Simulation summary

orthorhombic RuCs2Cl2F4 [Fmmm] | r2SCAN meta-GGA | density-of-states mass of conduction electrons 19 m0 | conduction-band effective DOS at 300 K 2e+21 cm^-3 | energy offset of the next same-spin conduction band 0.27 eV | hole effective mass 8.4 m0 | density-of-states mass m$_d$* for holes 7.1 m0 | effective DOS N$_v$ (T = 300 K) 4.7e+20 cm^-3
HfGeSe$_6$ [C2/m, #12] | r2SCAN+rVV10 | density-of-states mass of conduction electrons 0.25 m0 | conduction-band effective DOS at 300 K 3.1e+18 cm^-3 | CB1–CB2 separation 0.46 eV | hole effective mass 0.49 m0 | density-of-states mass m$_d$* for holes 0.67 m0 | effective DOS N$_v$ (T = 300 K) 1.4e+19 cm^-3
ramsdellite-type titanium dioxide | r2SCAN meta-GGA | density-of-states mass of conduction electrons 5.3 m0 | conduction-band effective DOS at 300 K 3e+20 cm^-3 | CB1–CB2 separation 0.07 eV | hole effective mass 2.0 m0 | density-of-states mass m$_d$* for holes 3.3 m0 | effective DOS N$_v$ (T = 300 K) 1.5e+20 cm^-3; vs experimental value: TiO2 (anatase, I41/amd): hole mass = 0.8 m_e
SrB$_2$O$_4$ (strontium metaborate) [P2$_1$/c, #14] | r2SCAN meta-GGA | density-of-states mass of conduction electrons 0.95 m0 | conduction-band effective DOS at 300 K 2.3e+19 cm^-3 | CB1–CB2 separation 0.04 eV | hole effective mass 8.4 m0 | density-of-states mass m$_d$* for holes 12 m0 | effective DOS N$_v$ (T = 300 K) 1.1e+21 cm^-3
CsPaH2F8 [P-3] | r2SCAN meta-GGA | density-of-states mass of conduction electrons 36 m0 | conduction-band effective DOS at 300 K 5.5e+21 cm^-3 | CB1–CB2 separation 0.46 eV | hole effective mass 15 m0 | density-of-states mass m$_d$* for holes 23 m0 | effective DOS N$_v$ (T = 300 K) 2.8e+21 cm^-3
Bi$_3$AsTe$_3$S$_3$ [R3m, #160] | r2SCAN+rVV10 | density-of-states mass of conduction electrons 0.26 m0 | conduction-band effective DOS at 300 K 3.4e+18 cm^-3 | CB1–CB2 separation 0.64 eV | hole effective mass 0.54 m0 | density-of-states mass m$_d$* for holes 1.6 m0 | effective DOS N$_v$ (T = 300 K) 5e+19 cm^-3
Sr2CoRuO6 [C2/m] | r2SCAN+U | density-of-states mass of conduction electrons 6.1 m0 | conduction-band effective DOS at 300 K 3.8e+20 cm^-3 | energy offset of the next same-spin conduction band 0.01 eV | hole effective mass 2.2 m0 | density-of-states mass m$_d$* for holes 3.0 m0 | effective DOS N$_v$ (T = 300 K) 1.3e+20 cm^-3
Ba$_2$CuTeS$_5$ [Cmc2$_1$, #36] | r2SCAN+rVV10 | density-of-states mass of conduction electrons 2.0 m0 | conduction-band effective DOS at 300 K 7e+19 cm^-3 | energy offset of the next same-spin conduction band 0.13 eV | hole effective mass 0.85 m0 | density-of-states mass m$_d$* for holes 2.2 m0 | effective DOS N$_v$ (T = 300 K) 8.1e+19 cm^-3
lithium barium titanium fluoride (LiBaTiF$_6$) [C2/c, #15] | r2SCAN+U | density-of-states mass of conduction electrons 29 m0 | conduction-band effective DOS at 300 K 3.9e+21 cm^-3 | energy offset of the next same-spin conduction band 0.00 eV | energy of the opposite-spin conduction band minimum above the CBM 0.65 eV | density-of-states mass m$_d$* for holes 22 m0 | effective DOS N$_v$ (T = 300 K) 2.6e+21 cm^-3
LaSi3N5 [P212121] | r2SCAN meta-GGA | density-of-states mass of conduction electrons 4.5 m0 | conduction-band effective DOS at 300 K 2.4e+20 cm^-3 | CB1–CB2 separation 0.00 eV | hole effective mass 2.9 m0 | density-of-states mass m$_d$* for holes 2.7 m0 | effective DOS N$_v$ (T = 300 K) 1.1e+20 cm^-3
ordered Mg$_{0.5}$Zn$_{0.5}$S [Pna2$_1$, #33] | r2SCAN meta-GGA | density-of-states mass of conduction electrons 0.25 m0 | conduction-band effective DOS at 300 K 3.1e+18 cm^-3 | CB1–CB2 separation 0.86 eV | hole effective mass 1.6 m0 | density-of-states mass m$_d$* for holes 3.1 m0 | effective DOS N$_v$ (T = 300 K) 1.3e+20 cm^-3
CuSeO$_4$·H$_2$O [P$\bar{1}$, #2] | r2SCAN meta-GGA | density-of-states mass of conduction electrons 23 m0 | conduction-band effective DOS at 300 K 2.7e+21 cm^-3 | energy offset of the next same-spin conduction band 0.03 eV | hole effective mass 9.5 m0 | density-of-states mass m$_d$* for holes 7.3 m0 | effective DOS N$_v$ (T = 300 K) 5e+20 cm^-3
CsKPdH2 [I4mm] | r2SCAN meta-GGA | density-of-states mass of conduction electrons 1.2 m0 | conduction-band effective DOS at 300 K 3.2e+19 cm^-3 | CB1–CB2 separation 1.26 eV | hole effective mass 2.1 m0 | density-of-states mass m$_d$* for holes 4.1 m0 | effective DOS N$_v$ (T = 300 K) 2.1e+20 cm^-3
Y$_3$AgSiSe$_7$ [P6$_3$, #173] | r2SCAN meta-GGA | density-of-states mass of conduction electrons 1.4 m0 | conduction-band effective DOS at 300 K 4.2e+19 cm^-3 | CB1–CB2 separation 0.39 eV | hole effective mass 0.98 m0 | density-of-states mass m$_d$* for holes 1.7 m0 | effective DOS N$_v$ (T = 300 K) 5.5e+19 cm^-3
Ba5Ru2O9(O2) [C2/c] | r2SCAN meta-GGA | density-of-states mass of conduction electrons 8.0 m0 | conduction-band effective DOS at 300 K 5.7e+20 cm^-3 | energy offset of the next same-spin conduction band 0.00 eV | hole effective mass 15 m0 | density-of-states mass m$_d$* for holes 7.6 m0 | effective DOS N$_v$ (T = 300 K) 5.3e+20 cm^-3
Ba7H12I2 [P-6] | r2SCAN meta-GGA | density-of-states mass of conduction electrons 3.7 m0 | conduction-band effective DOS at 300 K 1.8e+20 cm^-3 | CB1–CB2 separation 0.02 eV | hole effective mass 1.8 m0 | density-of-states mass m$_d$* for holes 3.3 m0 | effective DOS N$_v$ (T = 300 K) 1.5e+20 cm^-3